compound, space group, case, theory, remark, result
rhombohedral PbSiS3, "R3c, no. 161", -1% [0001] uniaxial strain, PET-OMat-S (machine-learned potential), -, "strain energy Es 0.229 meV/atom; σ (uniaxial, tension positive) -0.202 GPa"
tetragonal niobium phosphide NbP, "I41md, no. 109", biaxially strained by +0.75% in the (001) plane, PET-OMat-S (machine-learned potential), -, strain energy Es 1.978 meV/atom; mean in-plane stress (negative in compression) 2.595 GPa
rock-salt LaAs, -, +1% [111] uniaxial strain, rSCAN, -, "strain energy Es 0.757 meV/atom; σ (uniaxial, tension positive) 0.865 GPa"
lead selenide PbSe, -, "2D slab, uniaxial strain εyy = -0.5%, y in-plane and ⊥ shortest lattice vector", GFN1-xTB (tight binding), -, strain energy Es 0.124 meV/atom; uniaxial stress as force per unit width (positive for tension) -0.187 N/m
trigonal Ir-Tl-Pb compound Ir2TlPb2, "P-3m1, no. 164", -1.2% [0001] uniaxial strain, DFT (PBE), doubtful: it includes the strain energy of another functional's geometry, strain energy Es 5.641 meV/atom
rhombohedral lithium tantalum niobium oxide Li2TaNbO6, "R3, no. 146", biaxially strained by +0.75% in the (10-10) plane, DFT (PBEsol), -, strain energy Es 0.380 meV/atom; mean in-plane stress (negative in compression) 1.087 GPa
trigonal Ga2AlSbAs2, "P3m1, no. 156", -1% [11-20] uniaxial strain, DFT (PBE), -, "strain energy Es 0.560 meV/atom; σ (uniaxial, tension positive) -0.793 GPa"
wurtzite AlN, "P63mc, no. 186", "[0001], [11-20] shear strain component = +1.2%", MEAM (force field), -, strain energy Es 0.324 meV/atom; shear stress σs 0.829 GPa
orthorhombic nickel indium antimonide Ni2InSb, "Pmn21, no. 31", -4.5% [001] uniaxial strain, CHGNet 0.3.0 (machine-learned potential), -, "strain energy Es 2.608 meV/atom; σ (uniaxial, tension positive) -1.228 GPa"
tetragonal lithium copper oxide LiCuO, "I4/mmm, no. 139", "[110], [001] shear strain component = +3.38%", rigid-ion Morse (force field), -, strain energy Es -0.162 meV/atom; shear stress σs -0.127 GPa
tetragonal ordered GaAs0.2Sb0.8, "I-4m2, no. 119", "+2% equibiaxial strain in (110), other strain components zero", DFT (PBE), -, strain energy Es 6.942 meV/atom; mean in-plane stress (negative in compression) 1.972 GPa
orthorhombic cobalt nickel silicide CoNi4Si10, "Immm, no. 71", biaxially strained by -1% in the (010) plane, DFT (PBEsol), -, strain energy Es 1.576 meV/atom; mean in-plane stress (negative in compression) -1.828 GPa
alpha-SnO, "P4/nmm, no. 129", biaxially strained by +1.5% in the (001) plane, DFT (PBE), doubtful: it includes the strain energy of another functional's geometry, strain energy Es -1.157 meV/atom
tetragonal Ta-W compound TaW6, "I4/mmm, no. 139", biaxially strained by -1.5% in the (001) plane, PET-MAD-S 1.6 (machine-learned potential), -, strain energy Es 9.521 meV/atom; mean in-plane stress (negative in compression) -6.449 GPa
B31 MnP, -, "uniaxial strain ∥ [010]: +3%, transverse dimensions constant", PET-OMat-S (machine-learned potential), -, "strain energy Es 7.800 meV/atom; σ (uniaxial, tension positive) 6.768 GPa"
chalcopyrite AgAlSe2, -, biaxially strained by -3% in the (110) plane, PBE+D3(BJ), -, strain energy Es 11.07 meV/atom; mean in-plane stress (negative in compression) -2.362 GPa
tetragonal indium aluminum nitride In5AlN6, "P-4m2, no. 115", biaxially strained by +1.5% in the (001) plane, GFN1-xTB (tight binding), -, strain energy Es 2.403 meV/atom; mean in-plane stress (negative in compression) 1.566 GPa
orthorhombic Ta-Mo compound Ta3Mo5, "Pmmm, no. 47", biaxially strained by +1.5% in the (010) plane, EAM (force field), -, strain energy Es 8.464 meV/atom; mean in-plane stress (negative in compression) 5.359 GPa
orthorhombic Cd3SeTe2, "Imm2, no. 44", biaxially strained by +2.25% in the (001) plane, PET-OMat-S+D3(BJ) (machine-learned potential), -, strain energy Es 3.663 meV/atom; mean in-plane stress (negative in compression) 0.784 GPa
orthorhombic Ru-Co compound RuCo11, "Pmm2, no. 25", biaxially strained by -3% in the (001) plane, MACE-MPA-0 (machine-learned potential), -, strain energy Es 27.09 meV/atom; mean in-plane stress (negative in compression) -13.90 GPa
413 MAX phase Ti4AlN3, -, biaxially strained by +2% in the (0001) plane, PET-MAD-S 1.6 (machine-learned potential), -, strain energy Es 10.53 meV/atom; mean in-plane stress (negative in compression) 7.306 GPa
geikielite (MgTiO3), R-3, +1% biaxial strain in the (0001) plane, PET-OMAD-S (machine-learned potential), -, strain energy Es 2.477 meV/atom; mean in-plane stress (negative in compression) 3.862 GPa
tetragonal barium manganese antimonide BaMnSb2, "I4/mmm, no. 139", -0.75% [001] uniaxial strain, MACE-MPA-0 (machine-learned potential), -, "strain energy Es 0.256 meV/atom; σ (uniaxial, tension positive) -0.345 GPa"
W3MoO12, Amm2, -1% uniaxial strain along [100], DFT (PBEsol), -, "strain energy Es 0.979 meV/atom; σ (uniaxial, tension positive) -2.171 GPa"
Bi4TeSe3, R-3m, +2% biaxial strain in the (0001) plane, PET-MAD-S 1.6 (machine-learned potential), -, strain energy Es 3.434 meV/atom; mean in-plane stress (negative in compression) 1.152 GPa
CuAu-I ordered Ga0.5In0.5As, "P-4m2, no. 115", biaxially strained by -0.5% in the (001) plane, PET-OMat-S (machine-learned potential), -, strain energy Es 0.327 meV/atom; mean in-plane stress (negative in compression) -0.399 GPa
tetragonal cobalt nickel silicide CoNiSi4, "P4/mmm, no. 123", +1.5% [100] uniaxial strain, GFN1-xTB (tight binding), -, "strain energy Es 1.109 meV/atom; σ (uniaxial, tension positive) 1.722 GPa"
LaCuS2, P21/c, -2% uniaxial strain along [010], SevenNet-0 (machine-learned potential), -, "strain energy Es 2.111 meV/atom; σ (uniaxial, tension positive) -1.644 GPa"
MnFePtCo9, P3m1, -2% biaxial strain in the (0001) plane, SevenNet-0 (machine-learned potential), -, strain energy Es 8.688 meV/atom; mean in-plane stress (negative in compression) -6.083 GPa
trigonal ordered Ga0.75Al0.25As, "P3m1, no. 156", +0.75% [0001] uniaxial strain, MACE-MPA-0+D3(BJ) (machine-learned potential), -, "strain energy Es 0.569 meV/atom; σ (uniaxial, tension positive) 1.048 GPa"
MgZn5O6, R3, +3% biaxial strain in the (10-10) plane, rigid-ion Morse (force field), -, strain energy Es 11.12 meV/atom; mean in-plane stress (negative in compression) 5.366 GPa
orthorhombic ordered Sn0.5Ge0.25Si0.25, "Pmm2, no. 25", "+2% equibiaxial strain in (001), other strain components zero", PET-OMat-S (machine-learned potential), -, strain energy Es 7.666 meV/atom; mean in-plane stress (negative in compression) 2.042 GPa